Calculated properties

Ir on Mo's site in amorphous MoN, mean over sites by RPBE on r2SCAN geometries (remark: not checked against measurements; a learned potential made the glass; some hops end in hardly any well; only 2 sites gave a value; sites were chosen for an easy hop of the host's atom) → ΔE_a vs Mo self-diffusion, vacancy hop (barrier difference − binding) -0.66 eV
Si(001) surface covered with Si4O5N2, Si dangling bond (backed by three Si, a centre of the Pb family) with added S near the interface, 0.9 angstroms inside the silicon from interface 1 by HSE (remark: one site in one model; the site was built around H, so may be tight; a lower structure may be missing; the passivant also bonds to other atoms; includes a wider rearrangement of the stack; not checked against measurements) → binding energy of S relative to a free S atom (positive if bound), charge state +1 before and after binding 4.21 eV, sulfur binding energy referenced to the free atom for a Fermi level at the silicon valence band edge (positive when bound) 4.05 eV, energy gained on binding a free sulfur atom when the Fermi level lies at silicon mid-gap 3.49 eV
gaseous RuC4O4 in the saturated vapor over solid Ru3(CO)12, molecular crystal in the P21/c structure, primitive cell of 4 formula units by r2SCAN+rVV10//rev-vdW-DF2 (remark: the same calculation in rev-vdW-DF2 missed its lab check on differences between like compounds; melting and decomposition are ignored) → vapour-phase mole fraction at the temperature where the vapour pressure reaches 1 Torr 3.5e-09
hexagonal tantalum nitride (TaN) (P-6m2, hexagonal), WC prototype, [10-11] tensile loading, all other stresses zero by r²SCAN → minimum eigenvalue of the acoustic tensor at 10% tensile strain 57.7 GPa
a free-standing (111) film of 3 cation layers cut from polar orthorhombic (Pca21) ZrO2, polar axis c, with 4 H2O taken up on each face per 46 Å² cell by r2SCAN+rVV10 (remark: not checked against measurements) → energy of the parent bulk crystal relative to the bulk monoclinic (P21/c) phase 34.8 meV per cation
gas-phase dissociation SiMe2(NHSiMe3) → SiMe(NHSiMe3) + CH3 by ωB97M-V//ωB97X-D3(BJ) (remark: not checked against measurements) → bond dissociation energy D_0 2.03 eV
dissociation of adsorbed CH3NC(CH3)NCH2 into adsorbed CH3NC(CH3)NCH and H on Rh(111) by RPBE//rev-vdW-DF2 → E_a from the adsorbed reactant 0.69 eV, E_a,app (from the gas-phase reactant) -0.68 eV
Si-terminated TiSi(210) slab with C6H6 adsorbed (bulk axes b < c < a) by detailed balance with unit sticking on optB88-vdW//rev-vdW-DF2 (remark: the same calculation in rev-vdW-DF2 missed its lab check on binding energies) → log10 of the rate constant for desorption in s⁻¹ at 200 °C 8.2, log10 of the rate constant for desorption in s⁻¹ at 300 °C 9.4, log10 of the rate constant for desorption in s⁻¹ at 400 °C 10.1